First-principles data

near-interface oxygen vacancy in a-Al2O3/a-In3GaZn2O8, 5.2 Å from interface 2 in a-Al2O3, coordinated by 3 Al, EF at the a-In3GaZn2O8 VBM, chemical potential referenced to O2 molecules by HISS (remark: one site in one model; not checked against measurements) → formation energy, charge state +1 3.68 eV, formation energy, charge state 0 7.07 eV
Ga2O3 (#12), isostructural with β-Ga2O3, b < c < a setting, β = 104°, uniaxial deformation normal to (100) without Poisson relaxation by r2SCAN → true stress σ at a tensile strain of 1.2% 2.73 GPa, true stress σ at a tensile strain of 3% 6.57 GPa, true stress σ at a tensile strain of 6% 11.8 GPa, true stress σ at a tensile strain of 7.5% 13.6 GPa